DFT results

With RPBE-D3//r²SCAN+rVV10, we obtain for H<sub>2</sub>S adsorbate on Si(111) with a complete Si–H termination layer (coverage 0.87 per nm², intact) (remark: not checked against measurements) an E<sub>slab</sub>+ads − E<sub>slab</sub> − E<sub>ads</sub>,free of -0.14 eV.

With r²SCAN+rVV10, we obtain for butane adsorbed on α-cristobalite SiO2(101) with 4.9 single silanols per nm² (coverage 0.61 per nm², intact) (remark: this method missed its lab check) an E<sub>slab</sub>+ads − E<sub>slab</sub> − E<sub>ads</sub>,free of -0.37 eV.

With HSE06-D3//r²SCAN+rVV10, we obtain for hexafluorobutadiene adsorbed on hydroxylated α-Al2O3(0001), with 15.3 bridging OH per nm² (coverage 0.73 per nm², intact) (remark: not checked against measurements) an E<sub>slab</sub>+ads − E<sub>slab</sub> − E<sub>ads</sub>,free of -0.57 eV.

Calculations on ZrCp(NMe2)3 adsorbed on hydroxylated bixbyite Y2O3(111), with 3.1 bridging OH per nm² (coverage 0.52 per nm², intact) with HSE06-D3//r²SCAN+rVV10 (remark: not checked against measurements) yield an E<sub>slab</sub>+ads − E<sub>slab</sub> − E<sub>ads</sub>,free of -2.14 eV.

With optB88-vdW//rev-vdW-DF2, we obtain for MoF<sub>4</sub> on B-precovered Mo(110) (23.2 B/nm²) (1.12 nm² cell) (remark: the same calculation in rev-vdW-DF2 missed its lab check on clean surfaces; an adsorbed state may be short-lived; a ligand has nearly left the adsorbed molecule) a chemisorption or physisorption energy (negative if bound) of -3.18 eV and a ΔΔE_ads vs. clean surface (positive = weaker binding) of 1.17 eV.

Calculations on Ti(NMe2)4 adsorbed on hydroxylated monoclinic ZrO2(-111), with 4.5 bridging OH per nm² (coverage 0.75 per nm², intact) with rev-vdW-DF2//r²SCAN+rVV10 (remark: not checked against measurements; a bond of the surface opens) yield an E<sub>slab</sub>+ads − E<sub>slab</sub> − E<sub>ads</sub>,free of -1.26 eV.

With HSE06-D3//r²SCAN+rVV10, we obtain for atomic H adsorbed on bare AlN(10-10) (coverage 1.08 per nm²) (remark: not checked against measurements) an E<sub>slab</sub>+ads − E<sub>slab</sub> − E<sub>ads</sub>,free of -2.54 eV and an energy of adsorption from half an isolated H<sub>2</sub> molecule of -0.28 eV.

With HSE06-D3//r²SCAN+rVV10, we obtain for AlMe3 adsorbed on β-Si3N4(0001) with 6.0 F and 6.0 NH per nm² (coverage 0.67 per nm², intact) (remark: not checked against measurements; counts from the monomer, though the vapour can be largely dimers; at best metastable, as a reacted form is lower in r2SCAN+rVV10) an E<sub>slab</sub>+ads − E<sub>slab</sub> − E<sub>ads</sub>,free of -0.76 eV.

With rev-vdW-DF2, we obtain for AlMe2(OiPr) adsorbed on bare Ta(110) (coverage 0.81 per nm², intact) (remark: the same calculation in r2SCAN+rVV10 missed its lab check; counts from the monomer, though the vapour can be largely dimers; at best metastable, as a reacted form is lower in r2SCAN+rVV10) an E<sub>slab</sub>+ads − E<sub>slab</sub> − E<sub>ads</sub>,free of -2.53 eV.

With r²SCAN+rVV10//rev-vdW-DF2, we obtain for the SiH<sub>4</sub>/NiSi(111) adsorption system (Ni/Si-terminated, precovered with 2.6 Si atoms nm⁻²) (1.16 nm² cell) (remark: the same calculation in rev-vdW-DF2 missed its lab check on clean surfaces) a chemisorption or physisorption energy (negative if bound) of -0.23 eV and a ΔΔE_ads vs. clean surface (positive = weaker binding) of 0.06 eV.

Calculations on adsorbed BF<sub>3</sub> on a bare β-Ga<sub>2</sub>O<sub>3</sub> (010) surface (coverage 0.73 per nm², intact) with ωB97M-V//r²SCAN+rVV10 (remark: not checked against measurements; the surface is metastable, as it has a lower form) yield an E<sub>slab</sub>+ads − E<sub>slab</sub> − E<sub>ads</sub>,free of -2.53 eV.

With RPBE-D3//r²SCAN+rVV10, we obtain for CH<sub>4</sub> adsorption on OH- and H-covered Ge(100)-2×1, one OH and one H per dimer, all OH on the same side of the row (coverage 0.78 per nm², intact) (remark: not checked against measurements) an E<sub>slab</sub>+ads − E<sub>slab</sub> − E<sub>ads</sub>,free of -0.16 eV.